## Ca2MnO3 in Immm
DFT-LDA results
density of states within about 0.2 eV of the Fermi energy: 0.156 states/eV per atom
spin polarization near the Fermi level: -12.63 %
maximum atom-resolved spin moment: 3.068 Bohr magnetons

## Ta3Pt in Pm-3n
DFT-LDA results
bulk modulus B: 253 GPa